bare TiN(100), reaction [C4H11O3Si]* + Mo(CO)6 → [C4H11O3Si]Mo(CO)5* + CO at a full inhibitor layer of butyltrihydroxysilane (bound by Si(nBu)(OH)3 → SiC4H11O3* + ½ H2; 5.6 per nm²), less one molecule per cell,, 1.78 nm² cell, gas at 10 Pa by transition-state theory on rev-vdW-DF2//r²SCAN+rVV10 (remark: not checked against measurements; a higher saddle may lie on the way; a structure isn't fully relaxed; from a constrained structure, not a true saddle; its electronic state is in doubt; with estimated vibrations) -> Arrhenius activation energy of the surface reaction starting from the adsorbed state at 250 °C 3.11 eV, log k (base 10, k in s⁻¹) for the surface reaction from the adsorbed state at 250 °C -19.4
amorphous Al2O3 film surface with an areal OH density of 7.2/nm², reaction O-H* + MoO2Cl2 → O-MoO2Cl* + HCl at a full inhibitor layer of trimethoxy(phenyl)silane (bound by SiPh(OMe)3 + H* → SiC8H11O2* + CH4O; 1.8 per nm²), cell footprint 1.11 nm², gas pressure set to 10 Pa by transition-state theory on ωB97M-V//r²SCAN+rVV10 (remark: not checked against measurements; one patch of a glass that a learned potential made; the slab has a lower form; with estimated vibrations) -> log10 of the site-normalized net reaction rate in s⁻¹ at 250 °C, with competing channels neglected -0.4, log10 of the site-normalized net reaction rate in s⁻¹ at 400 °C, with competing channels neglected -0.7, log10 of the site-normalized net reaction rate in s⁻¹ at 550 °C, with competing channels neglected -0.8
bare Mo(110), reaction WCl5 → WCl4* + Cl*, 1.12 nm² cell, gas at 10 Pa by transition-state theory on rev-vdW-DF2//r²SCAN+rVV10 (remark: this method missed its lab check on sticking probabilities; a lower path may exist; a structure isn't fully relaxed; with estimated vibrations) -> log k (base 10, k in s⁻¹) for the surface reaction from the adsorbed state at 250 °C 11.5
amorphous HfO2 with 6.7 OH per nm², reaction Hf(NMe2)4 → HfC8H24N4(H)* (in which the surface's O-H bond parts, with what it took from the surface in brackets; Hf(NMe2)4 = tetrakis(dimethylamido)hafnium) at a full inhibitor layer of (dimethylamino)dimethyl(3,3,3-trifluoropropyl)silane (bound by SiMe2(C2H4CF3)(NMe2) + H* → SiC5H10F3* + C2H7N; 1.7 per nm²), less one molecule per cell,, 1.19 nm² cell by r²SCAN+rVV10 (remark: one patch of a glass that a learned potential made) -> reacting N-H distance at the transition state 1.26 Å, reacting O-H distance at the transition state 1.23 Å